Compound; Case; Functional; Result
m-hafnium(IV) oxide; In–Al complex (In_Hf–Al_Hf); HSE06; net spin moment (charge -2) 0 μB
rocksalt magnesium monoxide; N–B complex (N_O–B_Mg); HSE06; "net spin moment (charge 0) 0 μB; net spin moment (charge -2) 0 μB"